VMn3Te8, sheet by r2SCAN meta-GGA → work function φ 5.01 eV
Ba$_{2}$SrMg(110) slab (P4/mmm), film thickness 9.2 Å by r2SCAN+SOC → work function φ 2.52 eV
MgRhCuSn(110) slab (F$\bar{4}$3m), film thickness 6.7 Å by r2SCAN+SOC → work function φ 4.34 eV
Au$_{4}$Ag$_{3}$(001) slab (Immm), film thickness 10.0 Å by DFT (PBEsol) → work function φ 5.03 eV